{"compound": "Al4FeBa", "space_group": "Pmma, no. 51", "method": "DFT (r2SCAN)", "field gradient Vzz (Ba) [×10²¹ V/m²]": -6.35, "field gradient's asymmetry (Ba)": 0.17, "quadrupole coupling size (Ba) [MHz]": 36.3, "highest NQR line (Ba) [MHz]": 18.2, "field gradient Vzz (Fe) [×10²¹ V/m²]": 4.24, "field gradient's asymmetry (Fe)": 0.66}
{"compound": "Ga2V2Ti", "space_group": "P4/mbm, no. 127", "method": "DFT (r2SCAN)", "volume [Å³/atom]": 15}